Within hybrid DFT (HSE06), a pair made of substitutional Na on the Zn site and substitutional Ag on the Zn site in wurtzite ZnO (P6₃mc) (in its lowest form at each charge) (remark: not checked against measurements) is found to have an Ω_rel at q = 0 of 12.2 Å^3, a strain derivative of the formation energy in charge state 0 under tensile biaxial strain in the (001) plane of -143 meV/%, a strain sensitivity of the defect formation energy under [100] uniaxial tensile stress, signed minimum over orientations (q = 0) of -50 meV/% and a highest slope of formation energy vs. tensile strain among defect orientations, uniaxial stress along [100], charge 0 of -21 meV/%.